HSE predicts that CdMg2Sb2 (P3m1, no. 156) has a computed E_gap of 0.2 eV.